{"formula": "amorphous InGaZnO4", "case": "Zn atom (bonded to 4 O; 2.52 Å from the defect) at interstitial H (charge -1; as H on metal; nearest metals Zn at 1.6 Å, In at 2.0 Å, Zn at 2.5 Å, Zn at 2.5 Å and Ga at 3.0 Å)", "xc": "HSE06 on r2SCAN geometries", "remark": "such values missed their lab check; a learned potential made the glass; usually not the lowest form at this charge", "C_Q(⁶⁷Zn) [MHz]": -16.4}